Simulation summary

At the r2SCAN50 level, Cd2Hg2MgSe10Zn5 in Pm shows an onset of strong absorption (10 per μm) of 4.332 eV, a reflectance at 589 nm of 16.09 %, a refractive index at 589 nm of 2.339, a refractive index at 193 nm of 2.784 and an extinction coefficient at 193 nm of 1.141.

At the r2SCANh level, AlBiNbO8Ta in P2 shows an onset of strong absorption (10 per μm) of 4.006 eV, a reflectance at 589 nm of 16.05 %, a refractive index at 589 nm of 2.337, an extinction coefficient at 589 nm of 0.000, a refractive index at 193 nm of 2.521 and an extinction coefficient at 193 nm of 1.170.

According to DFT (PBEsol), GeLu2O7Sn in Imma has an onset of strong absorption (10 per μm) of 4.555 eV, a reflectance at 589 nm of 14.10 %, a refractive index at 589 nm of 2.203, an extinction coefficient at 589 nm of 0.000, a refractive index at 193 nm of 2.844 and an extinction coefficient at 193 nm of 0.934.

At the TASK level, Rb2Al2Se3S in P1 shows an onset of strong absorption (10 per μm) of 5.973 eV, a reflectance at 589 nm of 8.515 %, a refractive index at 589 nm of 1.824, an extinction coefficient at 589 nm of 0.000, a refractive index at 193 nm of 2.634 and an extinction coefficient at 193 nm of 0.344.

At the SCAN level, AlKSSe in C2 shows an onset of strong absorption (10 per μm) of 4.633 eV, a reflectance at 589 nm of 11.74 %, a refractive index at 589 nm of 2.043, an extinction coefficient at 589 nm of 0.000, a refractive index at 193 nm of 2.457 and an extinction coefficient at 193 nm of 1.193.

At the DFT (PBEsol) level, Ba2S6SnTe in Pmn21 shows an onset of strong absorption (10 per μm) of 1.537 eV, a reflectance at 589 nm of 36.65 %, a refractive index at 589 nm of 3.858, an extinction coefficient at 589 nm of 0.871, a refractive index at 193 nm of 1.580 and an extinction coefficient at 193 nm of 2.093.

According to DFT (PBEsol), Ga2SSeTe in Cc has an onset of strong absorption (10 per μm) of 2.311 eV, a reflectance at 589 nm of 30.92 %, a refractive index at 589 nm of 3.490, an extinction coefficient at 589 nm of 0.220, a refractive index at 193 nm of 1.810 and an extinction coefficient at 193 nm of 2.066.

According to TASK, Ba4GeN8Si3 in P-4 has an onset of strong absorption (10 per μm) of 4.179 eV, a reflectance at 589 nm of 14.68 %, a refractive index at 589 nm of 2.242, an extinction coefficient at 589 nm of 0.000, a refractive index at 193 nm of 2.564 and an extinction coefficient at 193 nm of 0.898.

At the DFT (r2SCAN) level, Hg3O14V4Zn in C2 shows an onset of strong absorption (10 per μm) of 2.983 eV, a reflectance at 589 nm of 19.47 %, a refractive index at 589 nm of 2.579, an extinction coefficient at 589 nm of 0.007, a refractive index at 193 nm of 1.810 and an extinction coefficient at 193 nm of 1.490.

According to hybrid DFT (HSE06), Bi4GeO10Si in Cm has an onset of strong absorption (10 per μm) of 5.276 eV, a reflectance at 589 nm of 13.39 %, a refractive index at 589 nm of 2.154, an extinction coefficient at 589 nm of 0.000, a refractive index at 193 nm of 2.609 and an extinction coefficient at 193 nm of 1.266.

At the DFT (LDA) level, SSiTe in P21/c shows an onset of strong absorption (10 per μm) of 2.160 eV, a reflectance at 589 nm of 31.68 %, a refractive index at 589 nm of 3.525, an extinction coefficient at 589 nm of 0.407, a refractive index at 193 nm of 1.942 and an extinction coefficient at 193 nm of 1.943.

At the hybrid DFT (HSE06) level, BiBr2Ca8SbTe4 in C222 shows an onset of strong absorption (10 per μm) of 2.633 eV, a reflectance at 589 nm of 23.23 %, a refractive index at 589 nm of 2.855, an extinction coefficient at 589 nm of 0.122, a refractive index at 193 nm of 1.842 and an extinction coefficient at 193 nm of 1.817.

According to DSH, SrGe2O5 in P-1 has an onset of strong absorption (10 per μm) of 6.633 eV, a reflectance at 589 nm of 8.431 %, a refractive index at 589 nm of 1.818, an extinction coefficient at 589 nm of 0.000, a refractive index at 193 nm of 2.153 and an extinction coefficient at 193 nm of 0.101.

According to WC, BiRhS in P213 has an onset of strong absorption (10 per μm) of 1.021 eV, a reflectance at 589 nm of 50.04 %, a refractive index at 589 nm of 3.875, an extinction coefficient at 589 nm of 2.694, a refractive index at 193 nm of 1.603 and an extinction coefficient at 193 nm of 1.738.

According to TPSSh, Cd3K3Na3Pb2S12Sn in C2 has an onset of strong absorption (10 per μm) of 2.688 eV, a reflectance at 589 nm of 18.07 %, a refractive index at 589 nm of 2.479, an extinction coefficient at 589 nm of 0.000, a refractive index at 193 nm of 2.102 and an extinction coefficient at 193 nm of 1.313.

At the DFT (PBEsol) level, FNa3Te in Pm-3m shows an onset of strong absorption (10 per μm) of 3.223 eV, a reflectance at 589 nm of 16.40 %, a refractive index at 589 nm of 2.361, an extinction coefficient at 589 nm of 0.003 and a refractive index at 193 nm of 1.651.

At the HLE17 level, AgAuF6 in R-3 shows an onset of strong absorption (10 per μm) of 0.604 eV, a reflectance at 589 nm of 46.05 %, a refractive index at 589 nm of 1.114, an extinction coefficient at 589 nm of 1.947, a refractive index at 193 nm of 0.653 and an extinction coefficient at 193 nm of 0.037.

At the TASK level, M'-yttrium tantalate in P2/c shows an onset of strong absorption (10 per μm) of 5.805 eV, a reflectance at 589 nm of 11.45 %, a refractive index at 589 nm of 2.023, an extinction coefficient at 589 nm of 0.000, a refractive index at 193 nm of 2.874 and an extinction coefficient at 193 nm of 0.777.

At the hybrid DFT (HSE06) level, ytterbium oxysulfide in P-3m1 shows an onset of strong absorption (10 per μm) of 5.785 eV, a reflectance at 589 nm of 13.39 %, a refractive index at 589 nm of 2.154, an extinction coefficient at 589 nm of 0.000, a refractive index at 193 nm of 2.816 and an extinction coefficient at 193 nm of 0.728.

According to hybrid DFT (HSE06), GaNbO5Sr in C2/c has an onset of strong absorption (10 per μm) of 5.369 eV, a reflectance at 589 nm of 10.44 %, a refractive index at 589 nm of 1.954, an extinction coefficient at 589 nm of 0.000, a refractive index at 193 nm of 2.040 and an extinction coefficient at 193 nm of 1.087.

According to rev-vdW-DF2, HfS4Zr in C2/c has an onset of strong absorption (10 per μm) of 1.758 eV, a reflectance at 589 nm of 43.53 %, a refractive index at 589 nm of 4.222, an extinction coefficient at 589 nm of 1.624, a refractive index at 193 nm of 2.083 and an extinction coefficient at 193 nm of 2.147.

According to r2SCAN+D3(BJ), BiO4S8Sb7 in I4mm has an onset of strong absorption (10 per μm) of 0.819 eV, a reflectance at 589 nm of 50.90 %, a refractive index at 589 nm of 3.304, an extinction coefficient at 589 nm of 2.896, a refractive index at 193 nm of 1.241 and an extinction coefficient at 193 nm of 2.284.

At the HLE17 level, Te incorporated on the Se sublattice in S6Se2Sn3Ti in R-3m (1 in every 4 substituted) shows an onset of strong absorption (10 per μm) of 1.153 eV, a reflectance at 589 nm of 30.64 %, a refractive index at 589 nm of 3.068, an extinction coefficient at 589 nm of 1.071, a refractive index at 193 nm of 1.710 and an extinction coefficient at 193 nm of 2.013.

At the HLE17 level, Ga5N8Sc3 in I-4m2 shows an onset of strong absorption (10 per μm) of 4.017 eV, a reflectance at 589 nm of 18.78 %, a refractive index at 589 nm of 2.530, an extinction coefficient at 589 nm of 0.000, a refractive index at 193 nm of 2.125 and an extinction coefficient at 193 nm of 2.014.

At the HSE06+D3(BJ) level, SSnTe in P21/c shows an onset of strong absorption (10 per μm) of 2.327 eV, a reflectance at 589 nm of 28.61 %, a refractive index at 589 nm of 3.287, an extinction coefficient at 589 nm of 0.198, a refractive index at 193 nm of 1.946 and an extinction coefficient at 193 nm of 1.924.

According to DFT (PBEsol), B8C4SSe3 in C2 has an onset of strong absorption (10 per μm) of 3.893 eV, a reflectance at 589 nm of 27.03 %, a refractive index at 589 nm of 3.166, an extinction coefficient at 589 nm of 0.008, a refractive index at 193 nm of 3.560 and an extinction coefficient at 193 nm of 2.858.

According to DFT (LDA), barium orthothiophosphate in P-3m1 has an onset of strong absorption (10 per μm) of 3.191 eV, a reflectance at 589 nm of 20.98 %, a refractive index at 589 nm of 2.690, an extinction coefficient at 589 nm of 0.001, a refractive index at 193 nm of 2.168 and an extinction coefficient at 193 nm of 1.542.

At the hybrid DFT (HSE06) level, CsRbCuAuCl6 in I-4m2 shows an onset of strong absorption (10 per μm) of 1.411 eV, a refractive index at 589 nm of 1.153, a refractive index at 193 nm of 1.620 and an extinction coefficient at 193 nm of 0.322.

At the DD-RSH-CAM level, C9Ca9SeTe2 in P-62m shows an onset of strong absorption (10 per μm) of 3.107 eV, a reflectance at 589 nm of 18.46 %, a refractive index at 589 nm of 2.506, an extinction coefficient at 589 nm of 0.000, a refractive index at 193 nm of 2.331 and an extinction coefficient at 193 nm of 1.242.

At the r2SCAN+rVV10 level, AlAs2In2P in Pm shows an onset of strong absorption (10 per μm) of 2.304 eV, a reflectance at 589 nm of 33.07 %, a refractive index at 589 nm of 3.672, an extinction coefficient at 589 nm of 0.343, a refractive index at 193 nm of 1.403 and an extinction coefficient at 193 nm of 2.610.

At the hybrid DFT (HSE06) level, InO3Si in P-31m shows an onset of strong absorption (10 per μm) of 4.816 eV, a reflectance at 589 nm of 7.830 %, a refractive index at 589 nm of 1.777, an extinction coefficient at 589 nm of 0.000, a refractive index at 193 nm of 1.930 and an extinction coefficient at 193 nm of 0.360.

At the HLE16 level, O1-NiO2 in P-3m1 shows an onset of strong absorption (10 per μm) of 1.399 eV, a reflectance at 589 nm of 59.24 %, a refractive index at 589 nm of 4.525, an extinction coefficient at 589 nm of 3.726, a refractive index at 193 nm of 1.034 and an extinction coefficient at 193 nm of 1.759.